Calculated properties

| Compound | Case | Theory | Remark | Result |
|---|---|---|---|---|
| InGaZnO4 in the amorphous state | O atom (bonded to 1 In and 2 Ga; 3.80 Å from the defect) at an O vacancy (charge 0; the missing O was bonded to 3 In and 1 Ga; nearest metals In at 1.7 Å, In at 2.2 Å, Ga at 2.2 Å, In at 2.3 Å and Ga at 3.5 Å) | r²SCAN | such values missed their lab check; a learned potential made the glass; it may ionize in a larger cell | ¹⁷O QCC (C_Q) 5.22 MHz; quadrupolar asymmetry parameter ηQ 0.04 |
| β-silicon nitride | Si_i defect, total spin moment of 0 μB in the -2 charge state and 1 μB in the -3 charge state | DD-r2SCAN | a lower electronic state was found; such barriers missed their lab check, and real ones can be far lower | Marcus barrier for conduction-band electron capture by the -2 charge state 0.01 eV; Eb (Marcus), hole capture, q = -3 2.13 eV |
| monoclinic hafnia | Zr_Hf defect, charge -1, spin 1/2, about C1 symmetry, nucleus: Hf with 7 O at 2.05 to 2.25 Å, 3.57 Å from the atom with the most spin | r2SCAN on HSE06 geometries | - | site spin magnetisation (Voronoi-cell integration) 0.014 electrons |
| near-interface oxygen vacancy in a-SiO2/a-InGaZnO4, structural model 2 | 1.7 Å deep in the a-SiO2 layer measured from interface 1, bonded to 2 Si | HISS | one site in one model; a metastable level in HSE06; a nearby site is lower; a lower state of another sort isn't counted; includes a wider rearrangement of the stack; not converged with the cell's size; the same calculation in HSE06 missed its lab check | (+2/+1) charge transition level above the VBM of amorphous InGaZnO4 3.13 eV; (+1/0) charge transition level above the VBM of amorphous InGaZnO4 2.62 eV |
| dissociation of SiH3Cl* into SiH3* and Cl* on the Si-terminated CoSi2(111) surface precovered with 16.1 Si atoms/nm² | in-plane cell area 1.12 nm² | harmonic transition-state theory on r2SCAN+rVV10//rev-vdW-DF2 | the same calculation in rev-vdW-DF2 missed its lab check on clean surfaces' barriers | log10(kf/s⁻¹) at 200 °C 3.7; log10(kf/s⁻¹) at 300 °C 5.1; log10(kf/s⁻¹) at 400 °C 6.1; log10 kb (s⁻¹ per site, unit coverages) at 300 °C -4.6; log10 of the reactive sticking probability at 300 °C -7.5 |
| fcc Rh(100) with a C coverage of 7.8 atoms/nm², randomly deposited and annealed | averaged over 2 independent structures, in-plane cell area 116 Å² | r²SCAN | - | d(Rh–C), mean over bonds between added atoms and substrate 2.04 Å |
| the reaction Mo(CH2CHCH2)Cp(CO)2* → MoCp(CO)2* + CH2CHCH2* on Mo(110) precovered with 1.7 CH2CHCH2 per nm² | 1.75 nm² cell | RPBE//rev-vdW-DF2 | - | ETS − E(gas-phase reactant) -1.67 eV |
| α-cristobalite SiO2(101) with 4.9 single silanols per nm² | O atom (in C5H7HfO2; bonded to H and Hf; accepting an H bond from O, donating an H bond to O; one of 2 alike) of the adsorbed product of the step O-Hf(C5H5)(NMe2)(OH)* + H2O → O-Hf(C5H5)(OH)2* + HNMe2 (earlier: HfCp(NMe2)3 binds at O-H and loses NMe2 as HNMe2, then H2O replaces the grafted group's NMe2 with OH, releasing HNMe2), coverage 0.61 per nm² | r2SCAN on r2SCAN+rVV10 geometries | the product may have lower forms | Bader atomic charge q(O) in the electronic ground state -1.29 e; final-state Bader charge of O, including the core-hole charge -0.80 e; increase in the adsorbate's Bader electron population with the core hole (an overestimate of the charge transfer) 0.15; range of initial-state O 1s core-level shifts among like atoms (max − min) 0.26 eV |
| Ca-W co-doped m-ZrO2 (P21/c), 6.25 cat% Ca and 6.25 cat% W | σ = 0, single SQS configuration, Zr28Ca2W2O64 | r2SCAN+rVV10 | - | mean strain-clamped static permittivity, electronic plus ionic 20.9; smallest eigenvalue of the static εr tensor at zero strain change 16.8; middle eigenvalue of the static dielectric tensor at fixed strain 22.4; ε_max^S (static, largest principal value) 23.6 |
| gaseous (3-dimethylaminopropyl)dimethylindium (InMe2(dmp)) | N atom (bonded to 3 C and In), isolated molecule | PBEsol ΔSCF on r2SCAN+rVV10 geometries | its lab check passed, but lacked some of these elements | vacuum-referenced N 1s core-level binding energy calibrated against one experimental peak 405.63 eV; N 1s binding energy shift relative to N bonded to 3 H in gas-phase NH3 0.11 eV |
| reaction SiH2(SiH3)-SiH3 + HCl (Si-Si cleavage, aqueous, Si cluster model) | adduct-free direct pathway, 1 M etchant as a preformed complex, 3 added explicit waters | PBE0-D3(BJ)/SMD//B3LYP-D4 | this method missed its lab check | relative Gibbs energy of the pre-reactive complex (25 °C, separated reactants as zero) 28.2 kJ/mol; Gibbs energy of the transition state relative to the separated reactants (Si-Cl forms, Si-Si breaks and H transfer, 25 °C) 130.8 kJ/mol; Gibbs energy ΔG of the post-reactive complex relative to the reactants at infinite separation (25 °C) -8.1 kJ/mol |
| As2Se3 in the amorphous state | reaction As-Se + H2O → As-OH + H-Se of one molecule with one As-Se bond, at one 2.4 Å bond picked for a low transition state and for a low product, with the attacked As bonded to 3 Se, and the leaving Se to 2 As at an angle of 86° to the bond, with the molecule beside it, before it reacts | r2SCAN+rVV10 | a learned potential made the glass | separation between the As under attack and the departing Se 2.57 Å; distance between the attacked As and the O of the molecule 2.02 Å; O(molecule)–H(transferred) distance 1.00 Å; distance between the leaving Se and the transferred H 2.66 Å |
| c-boron nitride | C_B defect | r2SCAN with HSE06 band edges | a charge may not be stable; this method missed its lab check on levels | ZPL energy for hole capture by the 0 charge state 5.22 eV; relaxation energy for hole capture in charge state 0 1.93 eV; average phonon energy ⟨ħω⟩ for hole trapping at a defect of charge 0 80 meV; lower bound to the Huang-Rhys S factor for hole capture at a centre in charge state 0 24.2; crossing-point barrier for nonradiative multiphonon hole capture by the center in charge state 0 1.41 eV; PL FWHM (300 K, hole capture, initial charge 0) 0.97 eV |
| PSG with a 1:8 P:Si atomic ratio (modeled as Si32P4O74) | reaction P=O + H2O → P(OH)-OH of one molecule with one P=O bond, representative site with d(P=O) = 1.45 Å, nearest-neighbour O at 1.45, 1.57, 1.57 and 1.58 Å from the attacked P, =O atom bound to 1 P | rev-vdW-DF2 on r2SCAN+rVV10 geometries | the same calculation in r2SCAN+rVV10 missed its lab check on reaction energies; the glass is a bond-switching model | reaction energy ΔE referenced to the isolated molecule and the bare glass, negative if favorable 0.42 eV |
| nitrogen substituted on the oxygen site at the 180° domain wall on (100) in ferroelectric Pca2_1 HfO2 | unflipped tetragonal distortion, zero polar-layer shift across the wall, q = -1, defect at x = 0.25, y = 0.75, z = 0.25 of the nonpolar parent cell, 3-fold O site, areal density 1/(51 Å²) on the wall | r2SCAN on r2SCAN+rVV10 geometries | not checked against measurements; uncorrected for its images' field, which can attract the wall | unsigned energy difference of the defect between the two domains 0.002 eV |
| scission of surface-bound CH3N(C)CH2CHNC into surface-bound CH3N(C)CH2CH and CN on the Al/Co termination of CoAl(110) | - | harmonic transition-state theory on rev-vdW-DF2 | this method missed its lab check on barriers | log10(kf/s⁻¹) at 200 °C 4.4; log10(kf/s⁻¹) at 300 °C 5.9; log10(kf/s⁻¹) at 400 °C 7.0 |
| the Nb adatom on Si-terminated C40 NbSi2(10-10) | top atoms shifted to the lowest form found in the cut's own cell | RPBE + transition-state theory with r2SCAN vibrations | the same calculation in r2SCAN missed its lab check on pure metals' adatoms; its lowest form is Nb on Si's site plus Si adatom; a lower path may exist | log10[Dd (cm²/s)] across [010] at T = 300 °C -17.1; common logarithm of the surface mass-transport product δD (cm³/s) across [010] in stoichiometric material at 100 °C -51.7; common logarithm of the surface mass-transport product δD (cm³/s) across [010] in stoichiometric material at 300 °C -36.7; common logarithm of the surface mass-transport product δD (cm³/s) across [010] in stoichiometric material at 400 °C -32.6 |
| wurtzite zinc oxide | Vac_O defect, total spin moment of 1 μB in the +1 charge state and 0 μB in the 0 charge state | r²SCAN | one charge is never the lowest (negative U) | ΔQ in the one-dimensional configuration coordinate diagram (+1/0) 5.53 amu^½ Å; maximum displacement of any atom between the q = +1 and q = 0 geometries 0.36 Å |
| on Ir(211), the step BHOC(CH3)(CHC(CH3)(O))(a) → acac(a) + BH(a) | acac: acetylacetonate | harmonic transition-state theory on optB88-vdW//rev-vdW-DF2 | the same calculation in rev-vdW-DF2 missed its lab check on barriers | log10(kf/s⁻¹) at 200 °C 3.4; log10(kf/s⁻¹) at 300 °C 5.0; log10(kf/s⁻¹) at 400 °C 6.2; log10 kb (s⁻¹ per site, unit coverages) at 300 °C 2.3 |
| CH3CH(CH2)CH3 transfer from adsorbed Al(CH3CH(CH2)CH3) to the Al-terminated Al3Ti(110) surface leaving an adsorbed Al atom | - | rev-vdW-DF2 | - | dTS(Al-C), breaking bond 2.61 Å; absolute value of the transition-state imaginary frequency, frozen slab 90 cm⁻¹; Q_ads^TS (Bader, net) -0.75 e; ZPE correction to the forward barrier -0.04 eV |
| wurtzite-structured Al0.67Sc0.33N(0001) thin film with rhenium (0001) top and bottom electrodes shorted together | 8 cation planes thick, ordered alloy with zigzag chains of the rarer cation, hcp Re strained to fit the film, abrupt single-domain model, planes counted from the interface that the polarization points away from | r2SCAN+rVV10 | not checked against measurements | out-of-plane polar shift between the cation and anion sublattices at cation layer 1 0.53 Å; out-of-plane polar shift between the cation and anion sublattices at cation layer 2 0.50 Å; out-of-plane polar shift between the cation and anion sublattices at cation layer 3 0.51 Å; out-of-plane polar shift between the cation and anion sublattices at cation layer 4 0.51 Å; out-of-plane polar shift between the cation and anion sublattices at cation layer 5 0.51 Å; out-of-plane polar shift between the cation and anion sublattices at cation layer 6 0.51 Å |
| As substituting for one Ir atom at a depth of 0.6 Å in Si-terminated IrSi(011) | As relaxes to an off-site position, axes chosen so that b < a < c | r2SCAN+rVV10 on rescaled rev-vdW-DF2 geometries | the same calculation in rev-vdW-DF2 missed its lab check on pure metals; reference state: a whole plane shifted sideways, so it may depend on the slab's size | segregation energy relative to the equivalent site 3.5 Å below the surface (negative if this site is favored) -1.72 eV |
| the aqueous cleavage of the Si-N bond of Si(CH3)3-NHSiH3 (a cluster model of SiCN) by H3PO4 | 3 further explicit waters, etchant at 1 mol/L, direct path with no adduct | LC-ωPBE-D3(BJ)/SMD//B3LYP-D4 | this method missed its lab check; ωB97M-V's Si-N barriers are far below those from measured etch rates | ΔG‡(25 °C, largest rise from reactants or any earlier minimum) 46.9 kJ/mol; log₁₀(k_TST/s⁻¹) per bond (25 °C, [etchant] = 1 M) 4.6 |
| a-Al2O3 slab with 7.2 surface OH per nm² | reaction [CH3O3S]* + MoO2Cl2 → Cl* + [CH3O3S]MoO2Cl at a full inhibitor layer of methanesulfonic acid (bound by MeSO3H + OH* → CH3SO3* + H2O; 3.6 per nm²), less one molecule per cell,, surface cell area 1.11 nm², p = 10 Pa | transition-state theory on ωB97M-V//r2SCAN+rVV10 | not checked against measurements; one patch of a glass that a learned potential made; the slab has a lower form; with estimated vibrations | log10(k/s⁻¹) from the adsorbed state at 400 °C -0.2 |